Computed values

G0W0@ωB97X-D3(BJ)//ωB97X-D3(BJ) predicts that gaseous SiOF(OH) (name: fluoro(hydroxo)oxosilicon) (remark: not checked against measurements) has a binding energy of occupied level 9 (counted from the highest, with levels of like energy grouped) of 20.9 eV, a binding energy of occupied level 10 (counted from the highest, with levels of like energy grouped) of 29.2 eV, a binding energy of occupied level 11 (counted from the highest, with levels of like energy grouped) of 33.5 eV and a binding energy of occupied level 12 (counted from the highest, with levels of like energy grouped) of 38.8 eV.